{"compound": "TiPt2CuAl2", "space_group": "P2/m", "system": "neutral Ti-on-Pt antisite (13-fold site), 36-atom cell", "method": "r²SCAN", "DOS within ~0.4 eV of EF [states/eV per atom]": 0.476}
{"compound": "BaSn2Te3(010) surface", "space_group": "P-1", "system": "7.0 Å thick", "method": "HSE12s", "calculated E_gap [eV]": 0.75}
{"compound": "SrPtPd2As", "space_group": "C2/m", "system": "Mg substituting for Sr, 1 in 6", "method": "r2SCAN+SOC", "remark": "doubtful: it includes the strain energy of another functional's geometry", "substitution energy E_sub [eV]": 1.70}
{"compound": "MnP-type platinum silicide", "system": "Cu at the Pt position, sublattice concentration 1/16", "method": "HSE06", "substitution energy E_sub [eV]": 1.88}
{"compound": "ordered In0.2Al0.8As0.2Sb0.8(11-20) surface", "space_group": "R3m", "system": "8.7 Å thick", "method": "MS1", "calculated E_gap [eV]": 1.07}
{"compound": "ZrReSe4", "space_group": "C2/m", "method": "r2SCAN+rVV10", "volume per atom [Å³/atom]": 22.7}
{"compound": "GaNSr(100) surface", "space_group": "P4/nmm", "system": "13.2 Å thick", "method": "r²SCAN", "work function Φ [eV]": 2.77}
{"compound": "Hf2CSe", "space_group": "R3m", "method": "GGA-PBEsol", "remark": "without LO-TO splitting", "highest-frequency Γ mode without LO–TO splitting [cm-1]": 585}
{"compound": "Mn2S4Ti(010) surface", "space_group": "C2/m", "system": "8.2 Å thick", "method": "HSE03", "remark": "doubtful", "work function Φ [eV]": 5.27}
{"compound": "ordered Mg0.5Cd0.5S0.75Te0.25", "space_group": "R3m", "method": "GGA-PBEsol", "average electron effective mass [mₑ]": 0.16}
{"compound": "VPt4Pd2", "space_group": "C2/m", "system": "(110) surface, 7.0 Å film", "method": "rev-vdW-DF2", "DOS within ~0.2 eV of EF [states/eV per atom]": 0.669}
{"compound": "ordered Hg0.5Zn0.5Se0.5Te0.5", "space_group": "Pm", "system": "neutral Te vacancy defect (next to 3 Hg and 1 Zn), 24-atom host supercell, chemical potentials taken from the elemental phases", "method": "PET-OMat-S (machine-learned potential)", "defect formation enthalpy ΔHf [eV]": 1.18}